Simulation summary

monoclinic Co4As3P (space group Pm) by DFT-HSE06 → maximum absolute local magnetic moment on Co (atomic-sphere integration) 1.37 μB
monoclinic TlPdCl6 (space group C2/m) by DFT-HSE06 → maximum absolute local magnetic moment on Pd (atomic-sphere integration) 0.52 μB
monoclinic Tl2CuHgBr6 (space group C2/m) by DFT-HSE06 → maximum absolute local magnetic moment on Cu (atomic-sphere integration) 0.54 μB
tetragonal ScTaNbO6 (space group P42nm) by DFT-HSE06 → maximum absolute local magnetic moment on Nb (atomic-sphere integration) 0.46 μB
NaCaRuCl6 (space group P-31c) by DFT-HSE06 → maximum absolute local magnetic moment on Ru (atomic-sphere integration) 0.77 μB
monoclinic Bi6VO8(PO4)2 (space group C2) by DFT-HSE06 → maximum absolute local magnetic moment on V (atomic-sphere integration) 0.78 μB
trigonal RbLiNbCl6 (space group P-31c) by DFT-HSE06 → maximum absolute local magnetic moment on Nb (atomic-sphere integration) 0.65 μB
triclinic Mn9(PO4)8 (space group P-1) by DFT-HSE06 → maximum absolute local magnetic moment on Mn (atomic-sphere integration) 4.28 μB
monoclinic Li2V6O15 (space group C2/m) by DFT-HSE06 → maximum absolute local magnetic moment on V (atomic-sphere integration) 0.51 μB, maximum absolute local magnetic moment on O (atomic-sphere integration) 0.10 μB
orthorhombic CuMg14ZnO16 (space group Pmmm) by DFT-HSE06 → maximum absolute local magnetic moment on Cu (atomic-sphere integration) 0.74 μB
monoclinic Sr2MnNbO6 (space group C2/c) by DFT-HSE06 → maximum absolute local magnetic moment on Mn (atomic-sphere integration) 3.33 μB
rhombohedral Ni2FeTaO6 (space group R3) by DFT-HSE06 → maximum absolute local magnetic moment on Fe (atomic-sphere integration) 3.98 μB, maximum absolute local magnetic moment on Ni (atomic-sphere integration) 1.71 μB, maximum absolute local magnetic moment on O (atomic-sphere integration) 0.13 μB
trigonal RbTlUBr6 (space group P-31c) by DFT-HSE06 → maximum absolute local magnetic moment on U (atomic-sphere integration) 1.95 μB
Cs2PdAs (space group Cmcm) by DFT-HSE06 → maximum absolute local magnetic moment on Pd (atomic-sphere integration) 0.19 μB, maximum absolute local magnetic moment on As (atomic-sphere integration) 0.14 μB
monoclinic V3SI3Br4 (space group Cm) by DFT-HSE06 → maximum absolute local magnetic moment on V (atomic-sphere integration) 1.86 μB
monoclinic KNiGa2(PO4)3·2H2O (space group C2/c) by DFT-HSE06 → maximum absolute local magnetic moment on Ni (atomic-sphere integration) 1.74 μB